{"compound": "Tl-substituted AlN (P63mc, Al-site dopant fraction 2.78%, dopant concentration 1.3×10²¹ cm⁻³)", "system": "neutral dopants in a periodic supercell, undoped r2SCAN lattice parameters, without SOC", "method": "LAK on r2SCAN geometries", "remark": "not checked against measurements", "free-carrier-to-dopant ratio n_free/N_dop (carriers in host bands)": 0.00}
{"compound": "GaAs (F-43m) with F on 3.12% of the As sites (6.9×10²⁰ cm⁻³)", "system": "host at its undoped r2SCAN lattice constants, regularly spaced neutral dopants with local mm2 symmetry, without spin-orbit effects", "method": "LAK on r2SCAN geometries", "remark": "not checked against measurements; one dopant per cell can't show mixed charge states", "free-carrier-to-dopant ratio n_free/N_dop (carriers in host bands)": 0.00}
{"compound": "cubic SrTiO₃ (Pm-3m) doped with Sn on 6.25% of the Ti sites (1.0×10²¹ cm⁻³)", "system": "neutral dopants in a periodic supercell, undoped r2SCAN lattice parameters, without SOC", "method": "r2SCAN", "remark": "not checked against measurements; forms that distort the whole host were lower", "free-carrier-to-dopant ratio n_free/N_dop (carriers in host bands)": 0.00}
{"compound": "3C polytype of SiC (F-43m) with manganese substituting for 3.12% of the silicon at a dopant density of 1.5×10²¹ cm⁻³", "system": "neutral dopants in a periodic supercell, undoped r2SCAN lattice parameters, without SOC", "method": "r2SCAN", "remark": "not checked against measurements; one dopant per cell can't show mixed charge states", "free-carrier-to-dopant ratio n_free/N_dop (carriers in host bands)": 0.00}
{"compound": "Fd-3m Si_(1−x)O_x with x = 1.56% (7.7×10²⁰ substitutional O atoms per cm³)", "system": "host at its undoped r2SCAN lattice constants, regularly spaced neutral dopants with local mm2 symmetry, without spin-orbit effects", "method": "HSE06 on r2SCAN geometries", "remark": "not checked against measurements; one dopant per cell can't show mixed charge states", "free-carrier-to-dopant ratio n_free/N_dop (carriers in host bands)": 0.00}
{"compound": "C2/m β-Ga₂O₃ with 1.67% Bi substitution on the Ga sublattice (6.3×10²⁰ dopants/cm³)", "system": "uncharged dopants in a regular array, each next to 6 oxygen atoms, r2SCAN lattice as before doping, SOC ignored", "method": "TASK on r2SCAN geometries", "remark": "not checked against measurements; one dopant per cell can't show mixed charge states", "free-carrier-to-dopant ratio n_free/N_dop (carriers in host bands)": 0.00}
{"compound": "carbon-doped GaAlAs₂ (P-4m2) containing 6.8×10²⁰ cm⁻³ of substitutional C_Ga (6.25% of that sublattice)", "system": "chemically ordered alloy, periodic neutral impurities, r2SCAN lattice of the undoped host, spin-orbit coupling neglected", "method": "TASK on r2SCAN geometries", "remark": "not checked against measurements; one dopant per cell can't show mixed charge states", "free-carrier-to-dopant ratio n_free/N_dop (carriers in host bands)": 0.00}